DFT results

PET-MAD-S 1.6 (machine-learned potential) gives NbSiC2 [R3m, no. 160] a lowest optical phonon at the zone centre (negative if imaginary) of 173.3 cm⁻¹.

GLLB-SC predicts that SnGe3Se3Te [Pm] has a hole mass (harmonic mean over directions) of 0.394 m_e.

SevenNet-l3i5 (machine-learned potential) gives LuNi4P2 [P42/mnm] a formation energy of -0.87 eV per atom.

GFN1-xTB (tight binding) predicts that hcp Ru [P63/mmc] (+2.25% shear strain between [0001] and [1-100]) has a lowest optical phonon at the zone centre (negative if imaginary) of 154.7 cm⁻¹.